When a (101) film of TaCu (about 10 Å thick ({221} on the underlying cubic axes), with Al for the outermost Cu) is calculated with HSE06, the vacuum work function is 4.73 eV.